Computed values

crystal; system; method; remark; trap energy ET − EV for the 0/-1 transition, with respect to the a-HfO₂ valence band [eV]; trap energy ET − EV for the -1/-2 transition, with respect to the a-HfO₂ valence band [eV]
O_i point defect near the interface of a-HfO₂ on a-SiO₂; 5.0 Å past interface 1 into the amorphous SiO₂, for q = 0 bound to 1 O + 1 Si, for q = -2 bound to 2 Si; r2SCAN; "one site in one model; a metastable level in HSE06; the same calculation in HSE06 missed its lab check"; 2.56; 2.73